HfS$_2$Se$_2$Zr (No. 11), isolated sheet, 2L by r²SCAN+D3(BJ) => ionization potential 6.21 eV